Simulation summary

compound, space group, system, theory, remark, transition level (5−/6−) above Ev [eV], transition level (5−/6−) below Ec [eV]
β-Si3N4, P63/m, "Re on Si's site, net spin 2 μB at charge -5 and 1 μB at charge -6", HSE06, an unsure charge correction, 5.53, 0.24